DFT results

Q: What does HSE06 give for tetragonal Hf-Pt-Cu compound HfPtCu$_2$ (P4/mmm)?
A: The calculated electronic band gap is 0.0 eV.

Task: estimate the r2SCAN result for orthorhombic strontium bismuth oxide Sr$_2$Bi$_2$O$_7$ (Imma) (-1% (010) biaxial strain).
Answer: calculated electronic band gap 0.8 eV

Q: What does HISS give for hexagonal hafnium silver tin nitride Hf$_4$AgSnN$_2$ (P$\bar{6}$m2)?
A: The calculated electronic band gap is 0.0 eV.

Task: estimate the PBEsol result for hexagonal YSH (P6$_3$/mmc) (-1% (11$\bar{2}$0) biaxial strain).
Answer: calculated electronic band gap 1.7 eV

Q: What does GW (G₀W₀@HSE06) give for TiV2MoO6 (R3) (remark: doubtful)?
A: The calculated electronic band gap is 1.0 eV.

Task: estimate the TASK result for MgLi2SnTe4 (I-4).
Answer: calculated electronic band gap 2.0 eV

Task: estimate the GLLB-SC result for cubic barium strontium oxide BaSr$_3$O$_4$ (Pm$\bar{3}$m) (external pressure of 8 GPa).
Answer: calculated electronic band gap 5.0 eV

Task: estimate the LDA result for hexagonal Hf-Ta compound HfTa$_2$ (P$\bar{6}$m2) (lattice parameters set to HfZr$_2$ values).
Answer: calculated electronic band gap 0.0 eV

Q: What does DD-r2SCANH give for cubic calcium silver rhodium hydride CaAgRhH$_6$ (F$\bar{4}$3m) (-1.5% uniaxial deformation along [001])?
A: The calculated electronic band gap is 3.9 eV.

Q: What does r2SCAN-L give for monoclinic SiGeO$_4$ (Cc)?
A: The calculated electronic band gap is 4.9 eV.

Task: estimate the HSE06+D3(BJ) result for monoclinic Hf$_3$S$_2$Se$_3$Te (Cm) (lattice parameters set to Mo$_3$S$_2$Se$_3$Te values).
Answer: calculated electronic band gap 0.0 eV

Task: estimate the SCAN result for Ba3PtO4 (I4/mmm).
Answer: calculated electronic band gap 2.1 eV

Q: What does HISS give for InAl2GaAs2Sb2 (Pm)?
A: The calculated electronic band gap is 1.0 eV.

Task: estimate the TM result for orthorhombic GaAl$_2$PBi$_2$ (Imm2).
Answer: calculated electronic band gap 0.0 eV

Q: What does LDA give for triclinic SeTe$_2$ (P1) (+1% (001) biaxial strain)?
A: The calculated electronic band gap is 0.5 eV.

Task: estimate the DD-RSH-CAM result for cubic Al$_3$BN$_4$ (P$\bar{4}$3m) ((110) in-plane biaxial strain of +1%, no out-of-plane cell relaxation).
Answer: calculated electronic band gap 5.5 eV

Task: estimate the r2SCAN result for orthorhombic scandium gallium aluminum nitride ScGa$_2$AlN$_4$ (Pmm2) (+2% uniaxial deformation along [100]).
Answer: calculated electronic band gap 2.9 eV

Task: estimate the HSE06 result for triclinic HgGaAlS$_3$Se (P1) (-3% (010) biaxial strain).
Answer: calculated electronic band gap 2.5 eV

Q: What does r2SCAN give for orthorhombic Y-Ir-Zn compound Y$_2$Ir$_2$Zn (Immm)?
A: The calculated electronic band gap is 0.0 eV.

Task: estimate the AM05 result for rhombohedral ScAl$_2$CNO (R$\bar{3}$m) (+3% uniaxial deformation along [11$\bar{2}$0]) (remark: doubtful: the gap is so narrow that the bands may be crossed or inverted).
Answer: calculated electronic band gap 0.1 eV

Q: What does r2SCAN give for low-pressure magnesium boronitride (external pressure of 8 GPa)?
A: The calculated electronic band gap is 1.9 eV.

Q: What does r2SCAN50+SOC give for rhombohedral Ba$_4$SSe$_3$ (R$\bar{3}$m)?
A: The calculated electronic band gap is 5.0 eV.

Q: What does LDA give for orthorhombic cesium silver iodide Cs$_4$AgI$_3$ (Cmmm) (external pressure of 8 GPa)?
A: The calculated electronic band gap is 1.0 eV.

Q: What does HSE06 give for HfV2B6 (P6/mmm)?
A: The calculated electronic band gap is 0.0 eV.

Task: estimate the BLYP result for monoclinic Hf$_2$VCN$_2$ (Cm) (lattice parameters set to Nb$_2$VCN$_2$ values).
Answer: calculated electronic band gap 0.0 eV

Task: estimate the rSCAN result for tetragonal Ca-Y-Au compound CaY$_2$Au$_3$ (P4/mmm).
Answer: calculated electronic band gap 0.0 eV

Q: What does DD-r2SCANH give for CaWO4 (I41/a)?
A: The calculated electronic band gap is 7.0 eV.

Task: estimate the HSE06 result for tetragonal Nb-Rh-Ni compound NbRhNi$_2$ (P4/mmm).
Answer: calculated electronic band gap 0.0 eV

Q: What does HISS+SOC give for hexagonal HfTaCSb (P6$_3$mc)?
A: The calculated electronic band gap is 0.0 eV.

Q: What does HSE12s give for Y2ZrN3 (P-3m1) (at 16 GPa)?
A: The calculated electronic band gap is 0.0 eV.

Q: What does M06-SX give for rhombohedral lithium cadmium tin bromide Li$_2$CdSnBr$_6$ (R3) (+0.75% (10$\bar{1}$0) biaxial strain)?
A: The calculated electronic band gap is 3.6 eV.

Task: estimate the HSE06 result for triclinic magnesium zinc indium selenide MgZn$_2$In$_2$Se$_6$ (P1).
Answer: calculated electronic band gap 1.9 eV